Computed values

1. gaseous NiCl, name: nickel monochloride: binary-encounter-Bethe (BEB) theory on Hartree-Fock orbitals with an ωB97M-V threshold (remark: not checked against measurements; its ionization threshold is unsure; an electronic state is unsure) electron collisional ionisation rate coefficient in a Maxwellian plasma with kT_e = 2 eV 2.9e-16 m³/s, electron collisional ionisation rate coefficient in a Maxwellian plasma with kT_e = 3 eV 2.1e-15 m³/s
2. gaseous AlMe, name: methylaluminium: binary-encounter-Bethe (BEB) theory on G0W0 levels//ωB97X-D3(BJ) (remark: not checked against measurements) electron collisional ionisation rate coefficient in a Maxwellian plasma with kT_e = 2 eV 7.6e-16 m³/s, electron collisional ionisation rate coefficient in a Maxwellian plasma with kT_e = 3 eV 4e-15 m³/s, electron collisional ionisation rate coefficient in a Maxwellian plasma with kT_e = 5 eV 1.8e-14 m³/s, electron collisional ionisation rate coefficient in a Maxwellian plasma with kT_e = 10 eV 7.1e-14 m³/s
3. gaseous Y(NH2)(OEt)2, name: amidodiethoxoyttrium: binary-encounter-Bethe (BEB) theory on Hartree-Fock orbitals with an ωB97M-V threshold (remark: not checked against measurements) electron collisional ionisation rate coefficient in a Maxwellian plasma with kT_e = 2 eV 4.9e-16 m³/s, electron collisional ionisation rate coefficient in a Maxwellian plasma with kT_e = 3 eV 3.8e-15 m³/s, electron collisional ionisation rate coefficient in a Maxwellian plasma with kT_e = 5 eV 2.5e-14 m³/s, electron collisional ionisation rate coefficient in a Maxwellian plasma with kT_e = 10 eV 1.3e-13 m³/s
4. gaseous FeO(OH), name: hydroxooxoiron: binary-encounter-Bethe (BEB) theory on G0W0 levels//ωB97X-D3(BJ) (remark: not checked against measurements; a ground state's spin is unsure) electron collisional ionisation rate coefficient in a Maxwellian plasma with kT_e = 2 eV 1.4e-16 m³/s, electron collisional ionisation rate coefficient in a Maxwellian plasma with kT_e = 3 eV 1.2e-15 m³/s, electron collisional ionisation rate coefficient in a Maxwellian plasma with kT_e = 5 eV 8.5e-15 m³/s, electron collisional ionisation rate coefficient in a Maxwellian plasma with kT_e = 10 eV 4.6e-14 m³/s
5. gaseous Co(CO)(NO)(PH3), name: carbonyl(nitrosyl)(phosphine)cobalt: binary-encounter-Bethe (BEB) theory on G0W0 levels//ωB97X-D3(BJ) (remark: not checked against measurements; spin-contaminated) electron collisional ionisation rate coefficient in a Maxwellian plasma with kT_e = 2 eV 7e-16 m³/s, electron collisional ionisation rate coefficient in a Maxwellian plasma with kT_e = 3 eV 4.1e-15 m³/s, electron collisional ionisation rate coefficient in a Maxwellian plasma with kT_e = 5 eV 2.2e-14 m³/s, electron collisional ionisation rate coefficient in a Maxwellian plasma with kT_e = 10 eV 1e-13 m³/s
6. gaseous Cu(OEt), name: ethoxocopper: binary-encounter-Bethe (BEB) theory on G0W0 levels//ωB97X-D3(BJ) (remark: not checked against measurements) electron collisional ionisation rate coefficient in a Maxwellian plasma with kT_e = 2 eV 4e-16 m³/s, electron collisional ionisation rate coefficient in a Maxwellian plasma with kT_e = 3 eV 2.8e-15 m³/s, electron collisional ionisation rate coefficient in a Maxwellian plasma with kT_e = 5 eV 1.6e-14 m³/s, electron collisional ionisation rate coefficient in a Maxwellian plasma with kT_e = 10 eV 8.1e-14 m³/s
7. gaseous TiBr2, name: titanium dibromide: binary-encounter-Bethe (BEB) theory on G0W0 levels//ωB97X-D3(BJ) (remark: not checked against measurements) electron collisional ionisation rate coefficient in a Maxwellian plasma with kT_e = 2 eV 5.1e-16 m³/s, electron collisional ionisation rate coefficient in a Maxwellian plasma with kT_e = 3 eV 4e-15 m³/s, electron collisional ionisation rate coefficient in a Maxwellian plasma with kT_e = 5 eV 2.4e-14 m³/s, electron collisional ionisation rate coefficient in a Maxwellian plasma with kT_e = 10 eV 1.1e-13 m³/s
8. gaseous Zn(OMe), name: methoxozinc: binary-encounter-Bethe (BEB) theory on G0W0 levels//ωB97X-D3(BJ) (remark: not checked against measurements) electron collisional ionisation rate coefficient in a Maxwellian plasma with kT_e = 2 eV 3.4e-16 m³/s, electron collisional ionisation rate coefficient in a Maxwellian plasma with kT_e = 3 eV 2.2e-15 m³/s, electron collisional ionisation rate coefficient in a Maxwellian plasma with kT_e = 5 eV 1.2e-14 m³/s, electron collisional ionisation rate coefficient in a Maxwellian plasma with kT_e = 10 eV 5.8e-14 m³/s
9. gaseous SnHBr2, name: dibromohydridotin: binary-encounter-Bethe (BEB) theory on G0W0 levels//ωB97X-D3(BJ) (remark: not checked against measurements) electron collisional ionisation rate coefficient in a Maxwellian plasma with kT_e = 2 eV 5.4e-16 m³/s, electron collisional ionisation rate coefficient in a Maxwellian plasma with kT_e = 3 eV 4.2e-15 m³/s, electron collisional ionisation rate coefficient in a Maxwellian plasma with kT_e = 5 eV 2.5e-14 m³/s, electron collisional ionisation rate coefficient in a Maxwellian plasma with kT_e = 10 eV 1.1e-13 m³/s
10. gaseous V(NEtMe)3, name: tris(ethylmethylamido)vanadium: binary-encounter-Bethe (BEB) theory on G0W0 levels//ωB97X-D3(BJ) (remark: not checked against measurements; G0W0's first level is far from the vertical ionization energy) electron collisional ionisation rate coefficient in a Maxwellian plasma with kT_e = 2 eV 1.9e-15 m³/s, electron collisional ionisation rate coefficient in a Maxwellian plasma with kT_e = 3 eV 1.1e-14 m³/s, electron collisional ionisation rate coefficient in a Maxwellian plasma with kT_e = 5 eV 6.2e-14 m³/s, electron collisional ionisation rate coefficient in a Maxwellian plasma with kT_e = 10 eV 2.9e-13 m³/s
11. gaseous NbOCl, name: chlorooxoniobium: binary-encounter-Bethe (BEB) theory on G0W0 levels//ωB97X-D3(BJ) (remark: not checked against measurements) electron collisional ionisation rate coefficient in a Maxwellian plasma with kT_e = 2 eV 5.4e-16 m³/s, electron collisional ionisation rate coefficient in a Maxwellian plasma with kT_e = 3 eV 3.5e-15 m³/s, electron collisional ionisation rate coefficient in a Maxwellian plasma with kT_e = 5 eV 1.9e-14 m³/s, electron collisional ionisation rate coefficient in a Maxwellian plasma with kT_e = 10 eV 8.5e-14 m³/s
12. gaseous Ta(O)H(OiPr)2, name: hydridodiisopropoxooxotantalum: binary-encounter-Bethe (BEB) theory on Hartree-Fock orbitals with an ωB97M-V threshold (remark: not checked against measurements) electron collisional ionisation rate coefficient in a Maxwellian plasma with kT_e = 2 eV 2.3e-16 m³/s, electron collisional ionisation rate coefficient in a Maxwellian plasma with kT_e = 3 eV 2.6e-15 m³/s